First-principles data

A Cl atom (in Cl3H2MoN; bonded to Mo; one of 2 alike) of the adsorbed product of the step O-MoCl4* + NH3 → O-MoCl3(NH2)* + HCl (earlier: MoCl5 binds at O-H and loses Cl as HCl) on OH-terminated α-cristobalite SiO₂(101) bearing 4.9 single Si–OH groups per square nanometer (adsorption density 0.61 nm⁻²) was studied in PBEsol ΔSCF on r2SCAN+rVV10 geometries (remark: its lab check passed, but had no case like this; the product may have lower forms), where its Cl 2p3/2 binding energy (referenced to the vacuum level of the adsorbate-free surface, calibrated to one measured line) equals 205.11 eV.